DFT results

When a nanosheet of Mo₃WSe₆Te₂ is calculated with GGA-PBE (remark: doubtful: it includes the strain energy of another functional's geometry), the E_mix (reference: W₂Se₃Te and Mo₂Se₃Te sheets of the same type) is -2.540 meV/atom.